{"compound": "CuIr", "space_group": "P4/mmm", "method": "MACE-MPA-0 (machine-learned potential)", "GH [GPa]": 65.58, "E_Hill [GPa]": 178.8, "c11 [GPa]": 356.0, "c12 [GPa]": 175.5, "c13 [GPa]": 186.0, "c33 [GPa]": 219.1}